{"formula": "OH-terminated α-cristobalite SiO2(101) with 4.9 OH nm⁻² as single silanols", "case": "reaction Y-O-H* + ZrCl4 → Y-O-ZrCl3* + HCl (next cycle's ligand exchange; following O-H* + YCp3 → O-Y(C5H5)2* + CpH and then O-Y(C5H5)2* + H2O → O-Y(C5H5)(OH)* + CpH and then O-Y(C5H5)(OH)* + H2O → O-Y(OH)2* + CpH; the grafted Y is bonded to three O and one OH of the surface), 1.63 nm² supercell", "xc": "r²SCAN+rVV10", "remark": "a surface group had already gained or lost an atom, unlike in the equation; the starting fragment isn't quite the equation's; so low a frequency is only rough", "lower bound on the magnitude of the unstable-mode frequency at the transition state [1/cm]": 57}
{"formula": "bare β-Si3N4(0001)", "case": "reaction Ti(NMe2)4 → Ti(NMe2)3* + NMe2* (dissociative adsorption), 1.50 nm² supercell", "xc": "r²SCAN+rVV10", "remark": "so low a frequency is only rough", "lower bound on the magnitude of the unstable-mode frequency at the transition state [1/cm]": 70}